| formula | symmetry | system | theory | remark | result |
|---|---|---|---|---|---|
| rutile SnO2 | P42/mnm | Zn on Sn's site, charge -2, no free-carrier scattering, 1e20 defects/cm³ | r2SCAN + T-matrix and Boltzmann transport | this method missed its lab check on dopants that give free carriers; the change in the bonds probably reaches beyond the atoms calculated | mean phonon-defect scattering rate τ⁻¹ at 1.5 THz from the mass perturbation VM alone 0.16 ns⁻¹; mean phonon-defect scattering rate τ⁻¹ at 2 THz from the mass perturbation VM alone 0.54 ns⁻¹; mean phonon-defect scattering rate τ⁻¹ at 3 THz from the mass perturbation VM alone 3.6 ns⁻¹; mean phonon-defect scattering rate τ⁻¹ at 4 THz from the mass perturbation VM alone 19 ns⁻¹; mean phonon-defect scattering rate τ⁻¹ at 6 THz from the mass perturbation VM alone 34 ns⁻¹; mean phonon-defect scattering rate τ⁻¹ at 8 THz from the mass perturbation VM alone 28 ns⁻¹ |
| wurtzite GaN | P63mc, No. 186 | Er replacing Ga, neutral charge state, defect density 1×10²⁰ cm⁻³ | PBEsol (partly with r2SCAN force constants) + T-matrix and Boltzmann transport | the same calculation in r2SCAN missed its lab check; from a small supercell, whose images affect the defect strongly | mean phonon-defect scattering rate τ⁻¹ at 1 THz from the mass perturbation VM alone 0.11 ns⁻¹; mean phonon-defect scattering rate τ⁻¹ at 1.5 THz from the mass perturbation VM alone 0.66 ns⁻¹; mean phonon-defect scattering rate τ⁻¹ at 2 THz from the mass perturbation VM alone 2.9 ns⁻¹; mean phonon-defect scattering rate τ⁻¹ at 3 THz from the mass perturbation VM alone 51 ns⁻¹; mean phonon-defect scattering rate τ⁻¹ at 4 THz from the mass perturbation VM alone 69 ns⁻¹; mean phonon-defect scattering rate τ⁻¹ at 6 THz from the mass perturbation VM alone 29 ns⁻¹ |
| zinc-blende Ge0.5Si0.5 | - | Zn replacing Si, ordered structure, -2 charge state, defect concentration 1×10²⁰ cm⁻³, electron-phonon scattering neglected | PBEsol (partly with r2SCAN force constants) + T-matrix and Boltzmann transport | the same calculation in r2SCAN missed its lab check on dopants that give free carriers; the real, disordered material conducts heat much less well | mean phonon-defect scattering rate τ⁻¹ at 0.5 THz from the mass perturbation VM alone 0.0032 ns⁻¹; mean phonon-defect scattering rate τ⁻¹ at 1 THz from the mass perturbation VM alone 0.060 ns⁻¹; mean phonon-defect scattering rate τ⁻¹ at 1.5 THz from the mass perturbation VM alone 0.42 ns⁻¹; mean phonon-defect scattering rate τ⁻¹ at 2 THz from the mass perturbation VM alone 3.1 ns⁻¹; mean phonon-defect scattering rate τ⁻¹ at 3 THz from the mass perturbation VM alone 13 ns⁻¹; mean phonon-defect scattering rate τ⁻¹ at 4 THz from the mass perturbation VM alone 8.1 ns⁻¹ |
| monoclinic HfO2 | P21/c | Be on Hf's site, charge -2, Be relaxed off the site, like an interstitial beside a vacancy, no free-carrier scattering, 1e20 defects/cm³ | r2SCAN + T-matrix and Boltzmann transport | this method missed its lab check on dopants that give free carriers; the host's anharmonic force constants fit less well than usual | mean phonon-defect scattering rate τ⁻¹ at 1.5 THz from the mass perturbation VM alone 0.89 ns⁻¹; mean phonon-defect scattering rate τ⁻¹ at 2 THz from the mass perturbation VM alone 2.6 ns⁻¹; mean phonon-defect scattering rate τ⁻¹ at 3 THz from the mass perturbation VM alone 14 ns⁻¹; mean phonon-defect scattering rate τ⁻¹ at 4 THz from the mass perturbation VM alone 39 ns⁻¹; mean phonon-defect scattering rate τ⁻¹ at 6 THz from the mass perturbation VM alone 53 ns⁻¹; mean phonon-defect scattering rate τ⁻¹ at 8 THz from the mass perturbation VM alone 16 ns⁻¹ |
| cubic diamond (C) | - | Mg substitutional, defects of charge -2 at 1 × 10²⁰ cm⁻³, no scattering by free electrons or holes | HSE06 (partly with r2SCAN force constants) + T-matrix and Boltzmann transport | the same calculation in r2SCAN missed its lab check on dopants that give free carriers; from a small supercell, whose images affect the defect strongly | mean phonon-defect scattering rate τ⁻¹ at 4 THz from the mass perturbation VM alone 0.045 ns⁻¹; mean phonon-defect scattering rate τ⁻¹ at 6 THz from the mass perturbation VM alone 0.26 ns⁻¹; mean phonon-defect scattering rate τ⁻¹ at 8 THz from the mass perturbation VM alone 0.97 ns⁻¹; mean phonon-defect scattering rate τ⁻¹ at 12 THz from the mass perturbation VM alone 9.3 ns⁻¹; mean phonon-defect scattering rate τ⁻¹ at 16 THz from the mass perturbation VM alone 61 ns⁻¹; mean phonon-defect scattering rate τ⁻¹ at 24 THz from the mass perturbation VM alone 48 ns⁻¹ |
| zinc-blende AlSb | - | In replacing Al, neutral charge state, defect density 1×10²⁰ cm⁻³ | PBEsol (partly with r2SCAN force constants) + T-matrix and Boltzmann transport | the same calculation in r2SCAN missed its lab check | mean phonon-defect scattering rate τ⁻¹ at 0.5 THz from the mass perturbation VM alone 0.048 ns⁻¹; mean phonon-defect scattering rate τ⁻¹ at 1 THz from the mass perturbation VM alone 1.6 ns⁻¹; mean phonon-defect scattering rate τ⁻¹ at 1.5 THz from the mass perturbation VM alone 32 ns⁻¹; mean phonon-defect scattering rate τ⁻¹ at 2 THz from the mass perturbation VM alone 19 ns⁻¹; mean phonon-defect scattering rate τ⁻¹ at 3 THz from the mass perturbation VM alone 4.9 ns⁻¹ |
| 4H-SiC | - | Li replacing C, 4H, C k site, -1 charge state, off-center Li, resembling a vacancy–interstitial pair, free-carrier scattering neglected, defect concentration 1×10²⁰ cm⁻³ | HSE06 (partly with r2SCAN force constants) + T-matrix and Boltzmann transport | the same calculation in r2SCAN missed its lab check on dopants that give free carriers; from a small supercell, whose images affect the defect strongly | mean phonon-defect scattering rate τ⁻¹ at 2 THz from the mass perturbation VM alone 0.0023 ns⁻¹; mean phonon-defect scattering rate τ⁻¹ at 3 THz from the mass perturbation VM alone 0.011 ns⁻¹; mean phonon-defect scattering rate τ⁻¹ at 4 THz from the mass perturbation VM alone 0.036 ns⁻¹; mean phonon-defect scattering rate τ⁻¹ at 6 THz from the mass perturbation VM alone 0.19 ns⁻¹; mean phonon-defect scattering rate τ⁻¹ at 8 THz from the mass perturbation VM alone 0.74 ns⁻¹; mean phonon-defect scattering rate τ⁻¹ at 12 THz from the mass perturbation VM alone 1.4 ns⁻¹ |
| GaInZnO4 | R3m, No. 160 | Sb replacing Zn, ordered structure, +1 charge state, defect concentration 1×10²⁰ cm⁻³, electron-phonon scattering neglected | r2SCAN + T-matrix and Boltzmann transport | this method missed its lab check on dopants that give free carriers; the real, disordered material conducts heat much less well | mean phonon-defect scattering rate τ⁻¹ at 0.5 THz from the mass perturbation VM alone 0.0040 ns⁻¹; mean phonon-defect scattering rate τ⁻¹ at 1 THz from the mass perturbation VM alone 0.075 ns⁻¹; mean phonon-defect scattering rate τ⁻¹ at 1.5 THz from the mass perturbation VM alone 0.52 ns⁻¹; mean phonon-defect scattering rate τ⁻¹ at 2 THz from the mass perturbation VM alone 3.3 ns⁻¹; mean phonon-defect scattering rate τ⁻¹ at 3 THz from the mass perturbation VM alone 30 ns⁻¹; mean phonon-defect scattering rate τ⁻¹ at 4 THz from the mass perturbation VM alone 37 ns⁻¹ |
| alpha-Al2O3 | R-3c, No. 167 | Fe replacing Al, defect conc. 1E20/cm³, zero charge, 5 unpaired e⁻ | PBEsol (partly with r2SCAN force constants) + T-matrix and Boltzmann transport | the same calculation in r2SCAN missed its lab check; leaves out scattering by the defect's spin or reorientation | mean phonon-defect scattering rate τ⁻¹ at 2 THz from the mass perturbation VM alone 0.10 ns⁻¹; mean phonon-defect scattering rate τ⁻¹ at 3 THz from the mass perturbation VM alone 0.64 ns⁻¹; mean phonon-defect scattering rate τ⁻¹ at 4 THz from the mass perturbation VM alone 2.9 ns⁻¹; mean phonon-defect scattering rate τ⁻¹ at 6 THz from the mass perturbation VM alone 49 ns⁻¹; mean phonon-defect scattering rate τ⁻¹ at 8 THz from the mass perturbation VM alone 66 ns⁻¹; mean phonon-defect scattering rate τ⁻¹ at 12 THz from the mass perturbation VM alone 30 ns⁻¹ |
| beta-Ga2O3 | - | C replacing O, threefold-coordinated O site with two tetrahedral Ga neighbors, neutral charge state, C relaxed off-center, defect concentration 1×10²⁰ cm⁻³ | HSE06 (partly with r2SCAN force constants) + T-matrix and Boltzmann transport | the same calculation in r2SCAN missed its lab check | mean phonon-defect scattering rate τ⁻¹ at 1.5 THz from the mass perturbation VM alone 0.0011 ns⁻¹; mean phonon-defect scattering rate τ⁻¹ at 2 THz from the mass perturbation VM alone 0.0041 ns⁻¹; mean phonon-defect scattering rate τ⁻¹ at 3 THz from the mass perturbation VM alone 0.016 ns⁻¹; mean phonon-defect scattering rate τ⁻¹ at 4 THz from the mass perturbation VM alone 0.060 ns⁻¹; mean phonon-defect scattering rate τ⁻¹ at 6 THz from the mass perturbation VM alone 0.91 ns⁻¹ |
| MgO | Fm-3m, No. 225 | vanadium replacing Mg, defect conc. 1E20/cm³, zero charge, 3 unpaired e⁻ | r2SCAN + T-matrix and Boltzmann transport | this method missed its lab check; leaves out scattering by the defect's spin or reorientation | mean phonon-defect scattering rate τ⁻¹ at 2 THz from the mass perturbation VM alone 0.12 ns⁻¹; mean phonon-defect scattering rate τ⁻¹ at 3 THz from the mass perturbation VM alone 0.80 ns⁻¹; mean phonon-defect scattering rate τ⁻¹ at 4 THz from the mass perturbation VM alone 3.8 ns⁻¹; mean phonon-defect scattering rate τ⁻¹ at 6 THz from the mass perturbation VM alone 77 ns⁻¹; mean phonon-defect scattering rate τ⁻¹ at 8 THz from the mass perturbation VM alone 47 ns⁻¹; mean phonon-defect scattering rate τ⁻¹ at 12 THz from the mass perturbation VM alone 16 ns⁻¹ |
| zinc-blende GaP | - | B replacing Ga, neutral charge state, defect density 1×10²⁰ cm⁻³ | PBEsol (partly with r2SCAN force constants) + T-matrix and Boltzmann transport | the same calculation in r2SCAN missed its lab check | mean phonon-defect scattering rate τ⁻¹ at 0.5 THz from the mass perturbation VM alone 0.0077 ns⁻¹; mean phonon-defect scattering rate τ⁻¹ at 1 THz from the mass perturbation VM alone 0.13 ns⁻¹; mean phonon-defect scattering rate τ⁻¹ at 1.5 THz from the mass perturbation VM alone 0.70 ns⁻¹; mean phonon-defect scattering rate τ⁻¹ at 2 THz from the mass perturbation VM alone 2.6 ns⁻¹; mean phonon-defect scattering rate τ⁻¹ at 3 THz from the mass perturbation VM alone 25 ns⁻¹ |